Q: What does VASP (PBE) give for copper deposited on the (100) surface of rhodium at 330 K and 0.03 monolayers per second?
A: The surface diffusion barrier on terraces is 0.561 eV, the barrier for diffusion down a step is 0.402 eV, the log10 island density (cm^-2) is 12.68, the bare seed fraction at 1 ML is 7.54 % and the atoms embedded in the seed layer by exchange is 0.0 %.

Task: estimate the PBE result for Pd-on-Pd(100) growth (strain −2%, substrate temperature 530 K, deposition rate 0.5 ML/s).
Answer: surface diffusion barrier on terraces 0.703 eV

Q: What does PBE give for Rh deposited on Rh(100) at 680 K at a rate of 3 ML/s?
A: The surface diffusion barrier on terraces is 0.912 eV and the barrier for diffusion down a step is 1.21 eV.

Q: What does VASP (PBE) give for Au on Pd(100), at 340 K and 0.2 ML/s?
A: The surface diffusion barrier on terraces is 0.601 eV, the barrier for diffusion down a step is 0.497 eV, the log10 island density (cm^-2) is 12.73, the bare seed fraction at 1 ML is 3.75 % and the atoms embedded in the seed layer by exchange is 0.0 %.

Task: estimate the PBE result for Cu-on-Cu(100) growth (strain +2%, substrate temperature 560 K, deposition rate 10 ML/s).
Answer: surface diffusion barrier on terraces 0.589 eV and barrier for diffusion down a step 0.601 eV